the reaction Al(CH3CH(CH2)CH3)3I* → Al(CH3CH(CH2)CH3)2I* + CH3CH(CH2)CH3* on Al-terminated γ-TiAl(110) was studied in rev-vdW-DF2, where its stretched Al-C bond length in the TS geometry (bond breaking) equals 2.92 Å, its imaginary frequency of the transition state (magnitude, rigid slab) equals 25 cm⁻¹, its net adsorbate charge at the transition state from Bader analysis equals -0.85 e and its ZPE correction to the forward barrier equals 0.02 eV.
the reaction Al(CH3CH(CH2)CH3)(iPr-amd)* → Al(iPr-amd)* + CH3CH(CH2)CH3* on Al/Co-terminated CoAl(110) (iPr-amd: N,N'-diisopropylacetamidinate) was studied in rev-vdW-DF2, where its stretched Al-C bond length in the TS geometry (bond breaking) equals 3.36 Å, its imaginary frequency of the transition state (magnitude, rigid slab) equals 35 cm⁻¹, its net adsorbate charge at the transition state from Bader analysis equals 0.46 e and its ZPE correction to the forward barrier equals -0.04 eV.
Within rev-vdW-DF2, the reaction Al(C2H5)(EtCp)* → Al(EtCp)* + C2H5* on Al-terminated RuAl(100) is found to have a stretched Al-C bond length in the TS geometry (bond breaking) of 2.38 Å, an imaginary frequency of the transition state (magnitude, rigid slab) of 73 cm⁻¹, a net adsorbate charge at the transition state from Bader analysis of -0.87 e and a ZPE correction to the forward barrier of 0.01 eV.
Within rev-vdW-DF2, the reaction Al(C2H5)3* → Al(C2H5)2* + C2H5* on Al-terminated θ-CuAl2(001) precovered with 21.9 Cu per nm² (1.46 nm² cell) (remark: the layer has a lower arrangement that the search missed; the surface itself rearranges; counts from the reactant's rearranged layer; the layer is metastable) is found to have a stretched Al-C bond length in the TS geometry (bond breaking) of 3.07 Å, an imaginary frequency of the transition state (magnitude, rigid slab) of 93 cm⁻¹, a net adsorbate charge at the transition state from Bader analysis of 0.34 e and a ZPE correction to the forward barrier of -0.03 eV.
Al(CH₃)₃* → Al(CH₃)₂* + CH₃* on Rh(111) with 7.0 CH₃/nm² preadsorbed (surface cell area 1.01 nm²) was studied in rev-vdW-DF2 (remark: the saddle has no imaginary mode on a rigid slab; the saddle is mainly another motion than the bond's breaking), where its stretched Al-C bond length in the TS geometry (bond breaking) equals 3.24 Å, its net adsorbate charge at the transition state from Bader analysis equals 0.74 e and its ZPE correction to the forward barrier equals 0.05 eV.
Within rev-vdW-DF2, the reaction Al(C2H5)2(Cp)* → Al(C2H5)(Cp)* + C2H5* on Al/Sc-terminated Al3Sc(111) is found to have a stretched Al-C bond length in the TS geometry (bond breaking) of 2.65 Å, an imaginary frequency of the transition state (magnitude, rigid slab) of 109 cm⁻¹, a net adsorbate charge at the transition state from Bader analysis of -1.16 e and a ZPE correction to the forward barrier of 0.02 eV.
the reaction Al(CH3)I2* → AlI2* + CH3* on Cu(111) was studied in rev-vdW-DF2, where its stretched Al-C bond length in the TS geometry (bond breaking) equals 2.83 Å, its imaginary frequency of the transition state (magnitude, rigid slab) equals 112 cm⁻¹, its net adsorbate charge at the transition state from Bader analysis equals 0.22 e and its ZPE correction to the forward barrier equals -0.03 eV.
Within rev-vdW-DF2, the reaction Al(C2H5)3* → Al(C2H5)2* + C2H5* on Al-terminated Al3Ti(110) precovered with 6.4 I per nm² (1.4 nm² cell) (remark: the barrier may be too high, as the path starts above the reactants' lowest state) is found to have a stretched Al-C bond length in the TS geometry (bond breaking) of 2.51 Å, an imaginary frequency of the transition state (magnitude, rigid slab) of 22 cm⁻¹, a net adsorbate charge at the transition state from Bader analysis of -0.49 e and a ZPE correction to the forward barrier of 0.04 eV.
Within rev-vdW-DF2, the reaction Al(CH3)(Cp)* → Al(CH3)* + (Cp)* on Al-terminated Al3Ta(110) (remark: the saddle has no imaginary mode on a rigid slab) is found to have a stretched Al-C bond length in the TS geometry (bond breaking) of 3.05 Å, a net adsorbate charge at the transition state from Bader analysis of -0.62 e and a ZPE correction to the forward barrier of -0.01 eV.
Within rev-vdW-DF2, the reaction Al(CH2CHCH2)* → Al* + CH2CHCH2* on Al/Ir-terminated IrAl(110) is found to have a stretched Al-C bond length in the TS geometry (bond breaking) of 2.99 Å, an imaginary frequency of the transition state (magnitude, rigid slab) of 121 cm⁻¹, a net adsorbate charge at the transition state from Bader analysis of 0.43 e and a ZPE correction to the forward barrier of -0.04 eV.
the reaction Al(EtCp)Cl* → AlCl* + (EtCp)* on Al/Ni-terminated NiAl(110) was studied in rev-vdW-DF2 (remark: the saddle has no imaginary mode on a rigid slab), where its stretched Al-C bond length in the TS geometry (bond breaking) equals 2.96 Å, its net adsorbate charge at the transition state from Bader analysis equals 0.15 e and its ZPE correction to the forward barrier equals -0.04 eV.
Within rev-vdW-DF2, the reaction Al(Me-amd)(CH3)* → Al(Me-amd)* + CH3* on Al/Rh-terminated RhAl(110) (Me-amd: N,N'-dimethylacetamidinate) is found to have a stretched Al-C bond length in the TS geometry (bond breaking) of 2.67 Å, an imaginary frequency of the transition state (magnitude, rigid slab) of 149 cm⁻¹, a net adsorbate charge at the transition state from Bader analysis of 0.39 e and a ZPE correction to the forward barrier of -0.05 eV.
Within rev-vdW-DF2, the reaction Al(N(CH3)2)(CH3)* → Al(N(CH3)2)* + CH3* on Mo(111) is found to have a stretched Al-C bond length in the TS geometry (bond breaking) of 3.77 Å, an imaginary frequency of the transition state (magnitude, rigid slab) of 117 cm⁻¹, a net adsorbate charge at the transition state from Bader analysis of -0.22 e and a ZPE correction to the forward barrier of -0.04 eV.